Simulation summary

At the r²SCAN+rVV10 level, GaAlS2Te (Pmm2) (+4.5% shear strain between [100] and [001]) shows a directional harmonic mean hole mass ⟨1/m_h*⟩⁻¹ of 2.017 m_e.